Calculated properties

[r2SCAN] tetragonal In₂Pd₉Mn (space group P4/mmm, #123): NN Mn–Pd separation = 2.75 angstrom, shortest Pd–Pd bond length = 2.75 angstrom, NN Pd–In separation = 2.81 angstrom
[r²SCAN+rVV10] rhombohedral ZrAg₂Br₆ (space group R3̄, #148): NN Zr–Br separation = 2.65 angstrom, NN Ag–Br separation = 2.80 angstrom